{"formula": "BF3 on the (100) surface of rhodium", "xc": "rev-vdW-DF2", "intra-adsorbate F–B bond length [Å]": 1.32}